According to HSE, KSbO2 in Pbcm, no. 57 has a theoretical electronic band gap of 3.7 eV.